Simulation summary

Crystal	Case	Method	Remark	Initial-state O 1s core-level binding energy shift relative to the O average in the defect-free film [eV]	Initial-state ΔBE(O 1s) vs. the same atom without the defect [eV]
a-In–Ga–Zn–O with cation ratio In:Ga:Zn = 3:2:1	O atom (bonded to 2 In and 1 Ga; to 2 In and 2 Ga without the defect; 3.47 Å from the defect) at an O vacancy (charge +2; the missing O was bonded to 1 In, 2 Ga and 1 Zn; nearest metals In at 2.3 Å, Zn at 2.4 Å, Ga at 2.6 Å, Ga at 2.7 Å and Ga at 3.1 Å)	r2SCAN	not checked against measurements; a learned potential made the glass; without the cell's charged background, about 0.2 eV higher per unit of positive charge; with the core hole its sign may differ	0.10	-0.28